| Formula | Symmetry | System | Functional | Remark | Surface energy σ [J m⁻²] |
|---|---|---|---|---|---|
| Li4BaBi2 | R-3m | (10-10) surface, 4.2 Å film | r²SCAN | doubtful: the cells may differ in a second way, such as a distortion that only some of them made, so their differences needn't come from the stated change | 0.62 |
| MgZn$_{3}$SeTe$_{3}$(010) surface | Cm | d$_{slab}$ = 4.3 Å | LDA | doubtful: it includes the strain energy of another functional's geometry | 0.39 |
| AgBi$_{2}$F$_{8}$(110) surface | C2/m | d$_{slab}$ = 10.5 Å | LDA | doubtful: it includes the strain energy of another functional's geometry | 0.66 |
| Ta$_{4}$NbGe$_{3}$(100) surface | I4/mcm | d$_{slab}$ = 10.1 Å | r²SCAN | - | 2.57 |
| Zr$_{3}$Ni$_{2}$Si$_{4}$(010) surface | C2/m | d$_{slab}$ = 7.8 Å | PBEsol | - | 2.15 |
| GeO2 | Pnma | (100) surface, 9.7 Å film | PBEsol | - | 1.03 |
| V$_{3}$W$_{2}$Mo$_{3}$(100) surface | Immm | d$_{slab}$ = 7.7 Å | HSE06 | doubtful: it includes the strain energy of another functional's geometry | 3.70 |
| Mg$_{2}$CdZnO$_{4}$(100) surface | I-42m | d$_{slab}$ = 7.1 Å | LDA | doubtful: it includes the strain energy of another functional's geometry | 2.61 |
| BaLaAu4 | I-4m2 | (100) surface, 8.4 Å film | SevenNet-l3i5 (machine-learned potential) | - | 0.42 |
| (100)-oriented RbSrCl2Br surface | P4/mbm, tetragonal | t_film = 3.8 Å | sX-LDA | doubtful: it includes the strain energy of another functional's geometry | 0.31 |
| Mg$_{6}$Pt$_{2}$Ag(10-10) surface | P-3m1 | d$_{slab}$ = 8.0 Å | HSE06 | doubtful: it includes the strain energy of another functional's geometry | 1.07 |
| Pb$_{3}$Sn$_{2}$SeTe$_{4}$(110) surface | I4/mmm | d$_{slab}$ = 12.6 Å | optB88-vdW | - | 0.28 |
| YScCu$_{2}$O$_{4}$(11-20) surface | P-3m1 | d$_{slab}$ = 8.4 Å | LDA | doubtful: it includes the strain energy of another functional's geometry | 1.12 |
| MoFe$_{2}$Al(110) surface | Fm-3m | d$_{slab}$ = 10.2 Å | EAM (force field) | not the ground state | 1.61 |
| K$_{2}$HgCl$_{4}$(010) surface | C2/m | d$_{slab}$ = 10.4 Å | PET-OMAD-S (machine-learned potential) | - | 0.09 |
| MgRh2Si | Cmcm | (001) surface, 10.5 Å film | HISS | doubtful: it includes the strain energy of another functional's geometry | 1.91 |
| LaPdCuSn$_{2}$(100) surface | P4/nmm | d$_{slab}$ = 9.0 Å | r²SCAN | - | 1.04 |
| Cu$_{3}$Al$_{4}$(11-20) surface | R-3m | d$_{slab}$ = 7.0 Å | r²SCAN+D3(BJ) | - | 1.56 |
| CaPtAl(100) surface | P4/nmm | d$_{slab}$ = 4.2 Å | PBEsol | - | 1.04 |
| TiCoGe$_{2}$(100) surface | P4/nmm | d$_{slab}$ = 7.4 Å | r²SCAN+rVV10 | - | 2.00 |
| Fe$_{2}$NiAs(100) surface | I-4 | d$_{slab}$ = 9.1 Å | HSE06 | doubtful: it includes the strain energy of another functional's geometry | 0.82 |
| CaCuIn(10-10) surface | P-62m | d$_{slab}$ = 12.7 Å | PBEsol | - | 0.98 |
| Ag$_{4}$CuZn$_{5}$(101) surface | P4/mmm | d$_{slab}$ = 11.5 Å | PBEsol | doubtful: the cells may differ in a second way, such as a distortion that only some of them made, so their differences needn't come from the stated change | 1.27 |
| TiVMo$_{2}$N$_{4}$(11-20) surface | P-6m2 | d$_{slab}$ = 4.2 Å | WC | doubtful: it includes the strain energy of another functional's geometry | 3.03 |
| Lu5Ir2 | C2/c | (001) surface, 10.4 Å film | MACE-MPA-0 (machine-learned potential) | - | 1.16 |
| Rb$_{4}$HfTe$_{4}$(110) surface | I-42m | d$_{slab}$ = 20.9 Å | HSE06 | - | 0.18 |
| CoPdNi$_{2}$(110) surface | P4/mmm | d$_{slab}$ = 9.1 Å | EAM (force field) | - | 1.76 |
| B2 VRu(110) surface | - | d$_{slab}$ = 8.4 Å | HSE12s | doubtful: it includes the strain energy of another functional's geometry | 2.46 |
| TaRu$_{3}$Si$_{2}$(101) surface | P4/mmm | d$_{slab}$ = 11.1 Å | r²SCAN+SOC | doubtful: it includes the strain energy of another functional's geometry | 2.67 |
| Cd$_{2}$Hg$_{2}$STe$_{3}$(010) surface | Cm | d$_{slab}$ = 4.5 Å | r²SCAN | - | 0.17 |
| HgZn$_{4}$Te$_{5}$(100) surface | Imm2 | d$_{slab}$ = 6.5 Å | PET-OMAD-S+D3(BJ) (machine-learned potential) | - | 0.54 |
| KVCl$_{6}$(110) surface | F-43m | d$_{slab}$ = 17.0 Å | PET-OMat-S (machine-learned potential) | - | 0.01 |